Simulation summary

## copper cobalt tin sulphide (space group Fmm2)
HSE06 hybrid DFT results
total magnetic moment per atom: 0.0 μB/atom

## IrFe3Sc2 (space group R-3m), magnetic configuration: parallel
HSE06 hybrid DFT results
total magnetic moment per atom: 1.2 μB/atom

## CrRuSb2 (space group Pmc21), magnetic configuration: parallel
AM05 results
total magnetic moment per atom: 0.7 μB/atom

## Ag5Mn (space group Cmmm)
DFT (PBEsol) results
total magnetic moment per atom: 0.7 μB/atom

## Y2MnFe3Ge4 (space group C222)
vdW-DF2 results
total magnetic moment per atom: 0.4 μB/atom

## RhPbF6 (space group R-3m), in the unit cell of BaRhF6
AM05 results
remark: doubtful: the smearing may have much effect on the result
total magnetic moment per atom: 0.1 μB/atom

## Gd3In5O12 (space group Ia-3d)
HSE06 hybrid DFT results
total magnetic moment per atom: 1.1 μB/atom

## Pt9Cr2Ti (space group P4/mmm)
DFT (PBEsol) results
total magnetic moment per atom: 0.5 μB/atom